{"compound": "MoGa2", "space_group": "Cmcm", "method": "r2SCAN", "volumetric mass density [g/cm3]": 8.64, "formation energy with respect to competing phases [meV/atom]": -6, "cohesive energy [eV atom⁻¹]": 3.95, "DOS at the Fermi level [per eV per atom]": 0.28}
{"compound": "LaCuGeN", "space_group": "P4/nmm", "method": "r2SCAN", "bulk modulus B [GPa]": 120}